Simulation summary

When MnAg3 [P4/mmm] (+2.4% shear strain between [110] and [001]) is calculated with PBEsol+DMFT, the maximum long-time d-shell magnetic moment in the paramagnetic phase is 3.851 μB and the highest instantaneous on-site magnetic moment of the d electrons is 3.909 μB.
When In5GaP3Sb3 [P3m1] is calculated with optPBE-vdW, the volume is 30.6 A^3/atom.
We ran MACE-MPA-0 (machine-learned potential) on Hf5Mn4Ru [P4/mmm, No. 123] and found that its elastic constant C44 is 72.03 GPa, its isotropic Poisson ratio (VRH) is 0.255, its longitudinal sound speed in the polycrystalline material is 4.471 km/s, its S-wave velocity of the polycrystalline material is 2.563 km/s and its Debye temperature (elastic) is 335.2 K.
When C8H6O2 [P21/c, No. 14] is calculated with HSE06+D3 (remark: doubtful: two programs disagree under rVV10), the me* is 2.95 m_e.
We ran LAK on Si2S3 [P-31m] (remark: doubtful: it includes the strain energy of another functional's geometry) and found that its formation energy per atom is -0.29 eV/atom.
We ran optB88-vdW on C4H6AuF6N2P [Pa-3, No. 205] and found that its calculated bandgap energy is 4.53 eV.
We ran rVV10 on XeF4 [I4/m, No. 87] (P = 4 GPa) and found that its elastic constant C13 is 24.78 GPa, its elastic constant C33 is 64.02 GPa, its elastic constant C44 is 12.92 GPa and its isotropic Poisson ratio (VRH) is 0.312.
When TiZrW2C4 [P2/m] is calculated with AM05, the mean density of states in a window of roughly ±0.2 eV centred on EF is 0.306 states/eV per atom.